Crystal & Space group & Functional & Remark & ΔE$_{mix}$ vs. C2/m CsAsH and C2/m RbAsH [meV atom⁻¹] \\
\hline
CsRbAs$_{2}$H$_{2}$ & No. 8 & SOGGA11-X & doubtful: it includes the strain energy of another functional's geometry & 6.028 \\